Calculations on the reaction Hthd → C11H19O2* + H* (in which further bonds part too; Hthd = 2,2,6,6-tetramethyl-3,5-heptanedione (enol)) on bare W(110) slab (1.48 nm² surface unit cell, gas-phase pressure of 10 Pa) with transition-state theory on rev-vdW-DF2//r2SCAN+rVV10 (remark: this method missed its lab check on sticking probabilities; other bonds change too) yield a log10 of the reverse rate constant in s⁻¹ at 250 °C of 3.2.